Calculated properties

gas-phase dissociation AsH2(NEt2)⁻ → AsH(NEt2)⁻ + H | ωB97M-V//ωB97X-D3(BJ) (remark: not checked against measurements; the ion is at best metastable) | dissociation energy at 0 K: 1.23 eV
gas-phase dissociation SiF2(SMe)⁺ → SiF(SMe) + F⁺ | ωB97M-V//ωB97X-D3(BJ) (remark: not checked against measurements) | dissociation energy at 0 K: 14.46 eV